DFT results

compound	space group	method	hole effective mass mh* harmonically averaged over directions [m0]
hexagonal GeI2	P63mc	MS0	1.424